We ran PBEsol on Y2TaNbO8 (space group C2) (-2.4% uniaxial strain along [100]) and found that its longest distance from Nb to its first shell of neighbours is 1.955 Å and its mean transverse strain is 0.804 %. We ran CHGNet 0.3.0 (machine-learned potential) on Mn1 Zn3 (space group P6_3/mmc) (uniaxial ε_[1-100] = +2%, ε_⊥ = 0) and found that its energy relative to the unstrained cell is 0.958 meV/atom and its uniaxial stress, positive in tension is 1.125 GPa. When orthorhombic Ca2Ge (under biaxial strain of -1.5% in the (001) plane, other dimensions fixed) is calculated with r2SCAN, the mean distance to the nearest neighbour is 3.015 Å, the shortest distance from Ge to its first shell of neighbours is 2.969 Å and the longest distance from Ge to its first shell of neighbours is 3.527 Å. We ran LAK on N2 W1 Zr1 (space group R-3m) and found that its density of states within about 0.2 eV of the Fermi level is 0.446 states/eV per atom and its mean Fermi velocity is 6.314 10⁵ m/s.